When Sb_{Te} (next to 2 Se) in TeSe (No. 3) (16.7% Sb doping) is calculated with r2SCAN+D3(BJ) (remark: doubtful), the c lattice constant is 7.634 Å.
We ran rVV10 on B_{C} in C (No. 69) (substitution level 1/48) (remark: doubtful) and found that its c lattice constant is 6.773 Å.
When alpha-cristobalite SiO2 (No. 96) is calculated with PBEsol (remark: doubtful), the c lattice constant is 6.976 Å. As measured, SiO2 (P43212) has a = 4.973, c = 6.926 Å (α-cristobalite).
When Bi_{Ge} (site 5 of 5) in SnSi4Ge5 (No. 8) (substitution level 1/15) is calculated with PBEsol (remark: doubtful), the c lattice constant is 9.844 Å.